Calculated properties

| Compound | System | Functional | Remark | ¹⁷O quadrupolar coupling constant C_Q [MHz] |
|---|---|---|---|---|
| amorphous-phase InGaZnO4 | O atom (bonded to 2 In and 2 Zn; 2.86 Å from the defect) at interstitial H (charge -1; as H on metal; nearest metals Zn at 1.8 Å, Ga at 1.8 Å, In at 2.1 Å, In at 2.7 Å and Zn at 3.1 Å) | LAK on r²SCAN geometries | such values missed their lab check; a learned potential made the glass; usually not the lowest form at this charge | -3.34 |